Calculations on δ-TiH2 (#225) (biaxially strained by -1.5% in the (110) plane) with DFT-PBE (remark: without LO-TO splitting) yield a maximum zone-center phonon frequency (no LO-TO splitting) of 1334 cm-1.